Calculated properties

formula; symmetry; functional; result
rutile tantalum dioxide; P42/mnm; DFT-PBEsol; DOS within ~0.2 eV of EF 0.406 states/eV per atom
MgZr2Al; P4/mmm; DFT-HSE06; "DOS within ~0.2 eV of EF 0.747 states/eV per atom; avg. Fermi velocity vF 3.491 10⁵ m/s"